Compound; Space group; System; Method; Result; lab value
PtK2Te2; Immm, #71; -; r2SCAN+rVV10; "ρ_calc 5.53 g/cc; energy above the convex hull of competing phases -48 meV/atom; cohesive energy (E_coh) 3.53 eV atom⁻¹"; -
ZnMn2N; Cmcm, #63; -; r2SCAN meta-GGA; "ρ_calc 6.67 g/cc; energy above the convex hull of competing phases 16 meV/atom; cohesive energy (E_coh) 3.57 eV atom⁻¹; total density of states (TDOS) at EF 0.22 per eV per atom"; -
stannite-type copper zinc germanium sulfide; -; -; r2SCAN meta-GGA; "ρ_calc 4.41 g/cc; energy above the convex hull of competing phases -1 meV/atom; cohesive energy (E_coh) 3.68 eV atom⁻¹"; density = 4.354 g/cm³ (stannite, 300 K, X-ray)
La3Si4; Immm, #71; -; r2SCAN meta-GGA; "ρ_calc 5.23 g/cc; energy above the convex hull of competing phases -6 meV/atom; cohesive energy (E_coh) 5.13 eV atom⁻¹; total density of states (TDOS) at EF 0.53 per eV per atom"; -
Cd3BiO6; R-3, #148; -; r2SCAN meta-GGA; "ρ_calc 7.45 g/cc; energy above the convex hull of competing phases 80 meV/atom; cohesive energy (E_coh) 3.28 eV atom⁻¹; total density of states (TDOS) at EF 0.61 per eV per atom"; -
V3CaO5; P21/m, #11; -; r2SCAN+U; "ρ_calc 4.77 g/cc; energy above the convex hull of competing phases 16 meV/atom"; -
Cd24Zn7TiO32; Cm; -; r2SCAN meta-GGA; "ρ_calc 6.37 g/cc; energy above the convex hull of competing phases 57 meV/atom; cohesive energy (E_coh) 3.42 eV atom⁻¹; total density of states (TDOS) at EF 0.05 per eV per atom"; -
Fe2BP3O12; P63/m, #176; -; r2SCAN+U; "ρ_calc 3.25 g/cc; energy above the convex hull of competing phases -3 meV/atom"; density = 3.263 g/cm³ (hexagonal, single crystal, calculated from X-ray cell)
HgPt5P; P4/mmm, #123; -; r2SCAN meta-GGA; "ρ_calc 17.99 g/cc; energy above the convex hull of competing phases -4 meV/atom; cohesive energy (E_coh) 4.84 eV atom⁻¹; total density of states (TDOS) at EF 0.39 per eV per atom"; -
HoTaO4; P2/c; -; HSE06 hybrid DFT; "ρ_calc 9.36 g/cc; energy above the convex hull of competing phases -64 meV/atom"; -
Mo8Zn55S; Fm-3m; no spin; r2SCAN meta-GGA; "ρ_calc 7.94 g/cc; cohesive energy (E_coh) 2.01 eV atom⁻¹; total density of states (TDOS) at EF 0.271 per eV per atom"; -
ordered Hg0.2Cd0.8Te; R3m, #160; -; r2SCAN meta-GGA; "ρ_calc 6.06 g/cc; energy above the convex hull of competing phases 2 meV/atom; cohesive energy (E_coh) 2.10 eV atom⁻¹"; -